the Ru adatom on Al-terminated CsCl-type RuAl(100), ideal cut, lowest-energy termination; PBEsol + transition-state theory with r²SCAN vibrations (remark: the same calculation in r2SCAN missed its lab check on pure metals' adatoms; uses lower magnetic states in which it wasn't relaxed); lg D<sub>defect</sub> (D in cm²/s, 300 °C): -16.2; log10 surface mass diffusivity δD [cm³/s], stoichiometric crystal, 100 °C: -55.0; log10 surface mass diffusivity δD [cm³/s], stoichiometric crystal, 300 °C: -39.2; log10 surface mass diffusivity δD [cm³/s], stoichiometric crystal, 400 °C: -34.8
amorphous In-Ga-Zn oxide (In:Ga:Zn = 3:1:2), O atom (bonded to 3 In and 1 Zn at 1.92 to 2.40 Å), defect-free, quenched sample 1; HSE06 on r²SCAN geometries (remark: such values missed their lab check; a learned potential made the glass); NQCC C_Q for ¹⁷O: -2.70 MHz
amorphous oxide with a metal composition of In:Ga:Zn = 1:1:2, O atom (neighbours Zn at 1.95 Å (which has 4 O), Zn at 2.04 Å (4 O), In at 2.05 Å (5 O), In at 2.14 Å (6 O)), defect-free, quenched sample 1, 1 eV broadening, energy scale calibrated to ZnO's measured peak; LAK with a full core hole on r²SCAN geometries (remark: such values missed their lab check; a learned potential made the glass); E<sub>onset</sub> (O K-edge, σ = 0.25 Mb): 531.51 eV; centroid energy of the O K-edge absorption spectrum between 528 and 548 eV: 538.83 eV; energy position of peak 1 of 3 in the O K-edge X-ray absorption near-edge structure: 534.0 eV; position of the 2nd of 3 oxygen K-edge absorption peaks: 541.2 eV; hν at O K-edge XAS peak 3 of 3: 546.2 eV
3C-GaP, Hf<sub>Ga</sub>, charge +1, no free-carrier scattering, 1e20 defects/cm³; HSE06 (partly with r²SCAN force constants) + T-matrix and Boltzmann transport (remark: the same calculation in r2SCAN missed its lab check on dopants that give free carriers; the defect's scattering is probably a little low; from a small supercell, whose images affect the defect strongly); mean phonon-defect scattering rate τ⁻¹ at a frequency of 0.5 THz: 0.048 ns⁻¹; mean phonon-defect scattering rate τ⁻¹ at a frequency of 1 THz: 1.1 ns⁻¹; mean phonon-defect scattering rate τ⁻¹ at a frequency of 1.5 THz: 12 ns⁻¹; mean phonon-defect scattering rate τ⁻¹ at a frequency of 2 THz: 210 ns⁻¹; mean phonon-defect scattering rate τ⁻¹ at a frequency of 3 THz: 82 ns⁻¹
reaction cyclo[CH2CH2CH2CHCHCH]* → chd* + H* on Si-terminated Mo5Si3(110), chd: 1,3-cyclohexadiene; rev-vdW-DF2 (remark: this method missed its lab check); forward barrier E<sub>a</sub>,fwd, referenced to the adsorbed reactant: 0.60 eV
zincblende BP, Mo<sub>B</sub>, charge -1, no free-carrier scattering, 1e20 defects/cm³; r²SCAN + T-matrix and Boltzmann transport (remark: this method missed its lab check on dopants that give free carriers); κ<sub>ph</sub> at 300 K for a 20 nm phonon-boundary scattering length: 25.4 W/(m K); κ<sub>ph</sub> at 300 K for a 100 nm phonon-boundary scattering length: 52.7 W/(m K); κ<sub>ph</sub> at 300 K for a 1000 nm phonon-boundary scattering length: 81.7 W/(m K)
(0001) LaF<sub>3</sub>, reaction La* + 3 F* + 3 SiBr4(g) → La vacancy + LaBr3(g) + 3 SiFBr3(g) at a top La atom (originally bonded to 9 F), 1.33 nm² cell; HSE06-D3(BJ)//r²SCAN+rVV10 (remark: r2SCAN+rVV10 missed its lab check on which materials etch); net reaction energy per atom removed: 4.39 eV
Cu<sub>2</sub>O(100) with 5.6 bridging OH/nm² (model of native copper oxide), reaction O-[C3H9Si]* + MoCl5 → O-MoCl4* + [C3H9Si]Cl at a full inhibitor layer of (dimethylamino)trimethylsilane (bound by SiMe3(NMe2) + H* → SiC3H9* + C2H7N; 2.8 per nm²), less one molecule per cell,, 1.43 nm² cell; r²SCAN+rVV10 (remark: not checked against measurements; an unconfirmed saddle); apparent barrier (transition state vs. separated reactants): -0.09 eV; activation barrier from the adsorbed state: 2.36 eV